| crystal | space group | system | method | result |
|---|---|---|---|---|
| ZrTaSi | I4/mmm | - | DFT-r2SCAN | c-axis resistivity scaling figure of merit (ρ_0λ) 20.52 10⁻¹⁶ Ω m²; total-energy difference E − E_P4/nmm -3.56 meV/atom |
| Ni3Sc2Y | P4/mmm, tetragonal | with the lattice vectors of YSc2Pd3 | DFT-r2SCAN | c-axis resistivity scaling figure of merit (ρ_0λ) 9.755 10⁻¹⁶ Ω m² |
| YLa2Al | I-4m2, tetragonal | - | DFT-r2SCAN | c-axis resistivity scaling figure of merit (ρ_0λ) 14.37 10⁻¹⁶ Ω m² |
| PdCa2N2 | I4/mmm, tetragonal | - | DFT-r2SCAN | c-axis resistivity scaling figure of merit (ρ_0λ) 11.94 10⁻¹⁶ Ω m² |
| AlPdBaSi2 | I-4m2, tetragonal | with the lattice vectors of CaPdAlSi2 | DFT-r2SCAN | c-axis resistivity scaling figure of merit (ρ_0λ) 27.37 10⁻¹⁶ Ω m² |
| Sn2ZnLaSi | I4mm, tetragonal | with the lattice vectors of LaZnAl2Si | DFT-PBEsol | c-axis resistivity scaling figure of merit (ρ_0λ) 16.62 10⁻¹⁶ Ω m² |
| AuLa2Sr | P4mm, tetragonal | - | DFT-r2SCAN | c-axis resistivity scaling figure of merit (ρ_0λ) 25.60 10⁻¹⁶ Ω m² |
| SrRuP | P4/nmm | - | DFT-r2SCAN | c-axis resistivity scaling figure of merit (ρ_0λ) 53.98 10⁻¹⁶ Ω m² |